Compound & Symmetry & System & Functional & Result \\
\hline
nickel(II) metavanadate & P42/mnm & - & r²SCAN+U & heat of formation -2.01 eV/atom \\
MgBe2Se3 & Cc & - & r²SCAN & BTE-calculated LTC along the a axis at 300 K using r2SCAN 20.05 W/(m K); b-axis lattice thermal conductivity at 300 K from the Boltzmann transport equation with r2SCAN 18.99 W/(m K); lattice thermal conductivity κL in the c direction at 300 K from the phonon BTE with the r2SCAN functional 19.33 W/(m K); thermal-conductivity-weighted median phonon mean free path at 300 K from r2SCAN BTE calculations 150.4 nm; directionally averaged lattice thermal conductivity κl at 300 K for a monoisotopic composition (Peierls–Boltzmann equation, r2SCAN) 21.55 W/(m K); four-phonon contribution to the total scattering rate of heat-carrying phonons at 300 K (BTE, r2SCAN) 6.4 % \\
La2GeAs & Cmcm & - & r²SCAN & B0 66 GPa \\
NbCrSi & P-62m & (21-31) surface, no spin & GGA-PBEsol & specific surface energy 3.07 J m⁻² \\
BaCuSiTe3 & Pc & - & r²SCAN+rVV10 & BTE-calculated LTC along the a axis at 300 K using r2SCAN 0.50 W/(m K); b-axis lattice thermal conductivity at 300 K from the Boltzmann transport equation with r2SCAN 0.48 W/(m K); lattice thermal conductivity κL in the c direction at 300 K from the phonon BTE with the r2SCAN functional 0.47 W/(m K); thermal-conductivity-weighted median phonon mean free path at 300 K from r2SCAN BTE calculations 21.4 nm; directionally averaged lattice thermal conductivity κl at 300 K for a monoisotopic composition (Peierls–Boltzmann equation, r2SCAN) 0.49 W/(m K); four-phonon contribution to the total scattering rate of heat-carrying phonons at 300 K (BTE, r2SCAN) 11.6 % \\
Sc3Rh2Ga9 & Immm & - & r²SCAN & net magnetic moment μ 0.00 μB per atom \\
CuPS & Pnma & - & HSE & computed minimum direct band gap 0.73 eV; crystallographic density Dx 3.98 g/cm3; formation energy ΔEcp relative to the most competing phases 20 meV per atom \\
Pd3Zn & I4/mmm & - & r²SCAN & spectral width of the hyperbolic region 0.00 eV; CIELAB chroma 3; L* value 83; CIE a* 0.00; CIE b* 3; lowest principal plasma energy 3.95 eV \\